Computed values

orthorhombic Sr2MgCu2Zn (Ibam, #72) by r2SCAN meta-GGA → Sr 4d PDOS at EF (states/eV/Sr atom) 0.79, Cu 3d PDOS at EF (states/eV/Cu atom) 0.061, Zn 3d PDOS at EF (states/eV/Zn atom) 0.005
orthorhombic VCr5Ir6 (Immm, #71) by r2SCAN meta-GGA → V 3d PDOS at EF (states/eV/V atom) 0.89, Cr 3d PDOS at EF (states/eV/Cr atom) 0.91, Ir 5d PDOS at EF (states/eV/Ir atom) 0.60
orthorhombic VRu2Ir (Ama2, #40) by r2SCAN meta-GGA → V 3d PDOS at EF (states/eV/V atom) 0.99, Ru 4d PDOS at EF (states/eV/Ru atom) 0.87, Ir 5d PDOS at EF (states/eV/Ir atom) 0.56
monoclinic Cu2CoCl5 (Cm, #8) by r2SCAN+U+rVV10 → Cu 3d PDOS at EF (states/eV/Cu atom) 0.083, Co 3d PDOS at EF (states/eV/Co atom) 0.002, Cl 3p PDOS at EF (states/eV/Cl atom) 0.015
monoclinic PtCu3Au4 (C2/m, #12) by r2SCAN meta-GGA → Pt 5d PDOS at EF (states/eV/Pt atom) 0.35, Cu 3d PDOS at EF (states/eV/Cu atom) 0.11, Au 5d PDOS at EF (states/eV/Au atom) 0.097
tetragonal RuPt4 (I4/m, #87) by r2SCAN meta-GGA → Ru 4d PDOS at EF (states/eV/Ru atom) 1.86, Pt 5d PDOS at EF (states/eV/Pt atom) 0.99
orthorhombic La8CoNiIr2 (Cmmm, #65) by r2SCAN meta-GGA → La 5d PDOS at EF (states/eV/La atom) 0.81, La 4f PDOS at EF (states/eV/La atom) 0.074, Co 3d PDOS at EF (states/eV/Co atom) 0.24, Ni 3d PDOS at EF (states/eV/Ni atom) 0.15, Ir 5d PDOS at EF (states/eV/Ir atom) 0.12
orthorhombic SnBi3 (Pmmn, #59) by r2SCAN+rVV10 → Sn 5s PDOS at EF (states/eV/Sn atom) 0.10, Sn 5p PDOS at EF (states/eV/Sn atom) 0.38, Bi 6s PDOS at EF (states/eV/Bi atom) 0.037, Bi 6p PDOS at EF (states/eV/Bi atom) 0.35